Mg$_{14}$AgIn (P4/mmm, No. 123), neutral Mg monovacancy (site 4 of 5), periodic cell with 32 atoms / HSE12 / DOS within ~0.4 eV of E$_{F}$: 0.384 states/eV per atom
HfCu$_{2}$Si$_{2}$ (I4/mmm, No. 139), Zn at the Si position, site fraction 1/10 / r2SCAN+SOC / ΔE$_{sub}$: -0.11 eV
W$_{3}$O$_{8}$ (P2/c, No. 13), Mo at the W position (site 1 of 2), site fraction 1/12 / vdW-DF-cx (remark: doubtful: it includes the strain energy of another functional's geometry) / ΔE$_{sub}$: 0.27 eV
Ti$_{3}$Ir (Fm-3m, No. 225), (110) slab, slab thickness = 8.8 Å / rev-vdW-DF2 / DOS within ~0.2 eV of E$_{F}$: 1.519 states/eV per atom
Cs$_{3}$Ag$_{2}$Cl$_{3}$Br$_{2}$ (I4/mmm, No. 139) / mTASK / computed energy gap: 3.71 eV
Co$_{3}$NiAg$_{2}$Al$_{6}$ (I4mm, No. 107) / DFT-r2SCAN / crystal density: 6.476 g/cc / avg. NN distance r$_{NN}$: 2.505 Å / lattice parameter along the a axis: 4.046 Å / unit-cell parameter c: 19.20 Å / mean nearest-neighbour (NN) distance of cobalt for a coordination number of 8: 2.460 Å / mean nearest-neighbour (NN) distance of nickel for a coordination number of 8: 2.481 Å
Y$_{5}$ScAl$_{4}$ (P4/mmm, No. 123) / DFT-HSE06 (remark: doubtful: it includes the strain energy of another functional's geometry) / formation enthalpy: -0.39 eV/atom
Fe$_{2}$Zr$_{3}$Si$_{4}$, film, in (010) orientation,, ~8 Å thick, indexed on the ordered crystal's axes, outermost Fe replaced by Mn / DFT-HSE06 / computed energy gap: 0.00 eV
InGa$_{3}$Se$_{3}$S (Pm, No. 6) / r2SCAN+D4 (remark: doubtful: it includes the strain energy of another functional's geometry) / formation enthalpy: -0.68 eV/atom
W$_{3}$Cr (Fm-3m, No. 225), (110) slab, slab thickness = 6.5 Å / DFT-r2SCAN / work function φ: 4.90 eV
Pt$_{5}$Cu$_{7}$ (C2/m, No. 12), (010) slab, slab thickness = 4.0 Å / DFT-r2SCAN / work function φ: 4.77 eV
CaVB$_{4}$ (P6/mmm, No. 191), neutral Ca monovacancy, 24-atom simulation cell, with respect to the elemental phases / PET-OMAD-S (machine-learned potential) / E$_{form}$: 1.97 eV
Al$_{5}$As$_{2}$Sb$_{3}$ (R3m, No. 160) / SOGGA (remark: doubtful: it includes the strain energy of another functional's geometry) / formation enthalpy: -0.12 eV/atom
LaSeO$_{3}$F (P2$_{1}$/m, No. 11) / DFT-HSE06 / formation enthalpy: -2.47 eV/atom
Fr$_{5}$Br$_{2}$I$_{3}$ (C2/m, No. 12), (110) slab, slab thickness = 10.1 Å / MGGAC / valence band maximum below the vacuum level: 5.58 eV
MgZrAl, (10-10) film, about 14 Å thick (on the ordered crystal's own axes) / HISS / computed energy gap: 0.00 eV